Calculated properties

r²SCAN gives BaSr3O8 (Pmm2, No. 25) a cell volume per atom of 18.5 Å^3/atom. HSE predicts that a thin film exposing the (110) face of ZrTiCoPd (~8 Å thick, indexed on the ordered crystal's axes, outermost Co replaced by Fe) has a calculated electronic band gap of 0.00 eV. r²SCAN gives In2AlGaSe6 (P1, No. 1) an electron effective mass of 0.19 m0. LDA gives the (001) surface of Mg4Co (C2/c, No. 15) (7.8 Å thick) a DOS within ~0.2 eV of EF of 0.624 states/eV per atom, an electron spin polarization in an energy window around EF of -5.58 % and a largest local magnetic moment (spin contribution) of 0.774 μ_B. vdW-DF2 predicts that a substitutional Sn impurity at the Ga site (9-fold site) in Hf3Co2Ga4 (P-6, No. 174) (25% Sn substitution) has a DOS within ~0.4 eV of EF of 0.415 states/eV per atom. vdW-DF-cx predicts that the (110) surface of Sr2InSn (Fm-3m) (11.3 Å film) (remark: doubtful) has a DOS within ~0.2 eV of EF of 0.637 states/eV per atom. PET-OMAD-S (machine-learned potential) gives Ga6Al4AsN3P6 (C2, No. 5) a compression modulus of 100 GPa. r²SCAN gives neutral Cu on the Al site in RhPdCuAl (F-43m, No. 216) (32 atoms per supercell) a DOS within ~0.4 eV of EF of 0.506 states/eV per atom. r²SCAN gives the (010) surface of double perovskite Ca2CrSbO6 (11.0 Å thick) a net magnetization of 0.20 μB/atom. MACE-MPA-0 (machine-learned potential) predicts that a neutral missing Mg atom in Mg2HfIn (P4/mmm, No. 123) (32-atom host supercell, chemical potentials taken from the elemental phases) has a formation energy of 1.35 eV. r²SCAN gives Mg3InO (Pm-3m, No. 221) a cell volume per atom of 16.4 Å^3/atom. PET-MAD-S 1.6 (machine-learned potential) gives neutral In on the Hf site in Hf2In4Ga (P4/mbm, No. 127) (28-atom host supercell, chemical potentials taken from the elemental phases) a formation energy of 1.48 eV. PET-OMat-S (machine-learned potential) predicts that MgSc3Au2 (P4/mmm, No. 123) has a compression modulus of 69 GPa. r2SCAN+SOC predicts that Li2IrSi3 (P63/mmc, No. 194) (remark: doubtful: it includes the strain energy of another functional's geometry) has an enthalpy of formation of -0.51 eV/atom. r²SCAN predicts that the (001) surface of In2HfCl2Br4 (C2/m) (11.9 Å film) has a surface energy of 0.05 J/m^2. GGA-PBEsol predicts that Pb3S2Se (C2/c, No. 15) has an enthalpy of formation of -0.55 eV/atom. BEEF-vdW gives the (010) surface of Sc5As4Se (Immm, No. 71) (10.8 Å thick) a calculated electronic band gap of 0.00 eV. r2SCAN+rVV10 gives F substituting for O (next to 2 Nb and 1 V) in VNbO4 (P2/c) (1 in 16) a M_tot per cell of 9 μ_B and a largest local magnetic moment (spin contribution) of 2.006 μ_B. GGA-PBEsol gives a substitutional vanadium impurity at the Mo site in Mo2Cr3Fe (R-3m, No. 166) (1/8 substitution) a substitution energy E_sub of -0.05 eV. r²SCAN predicts that SrLa2CuAg5 (Amm2, No. 38) has a mass density of 7.230 g cm⁻³, an avg. NN distance rNN of 2.863 Å, an a-axis lattice constant of 3.872 Å, a b lattice parameter of 14.07 Å, a unit cell dimension c of 8.164 Å and a mean bond length at the Cu site for 3-fold coordination of 2.631 Å. MS0 gives the (10-11) surface of potassium niobate (R-3, No. 148) (9.1 Å thick) a calculated electronic band gap of 4.38 eV. HISS gives a neutral Zn vacancy (site 2 of 3) in CaMg2Zn9 (C2/m) (36-atom cell) a DOS within ~0.4 eV of EF of 0.236 states/eV per atom. PBEsol+DMFT gives Ti2VCN2 (I4mm, No. 107) a largest paramagnetic-state d-shell local moment at long times of 0.912 μ_B and a largest unscreened (instantaneous) d-shell local moment of 1.975 μ_B. GGA-PBEsol gives a substitutional Li impurity at the Sn site in Cd3SnSe4 (I-42m, No. 121) (1/4 substitution) (remark: doubtful: the moment doesn't fit the electron count, so bands are partly filled on this k-mesh) a M_tot per cell of 0.509 μ_B and a largest local magnetic moment (spin contribution) of 0.047 μ_B.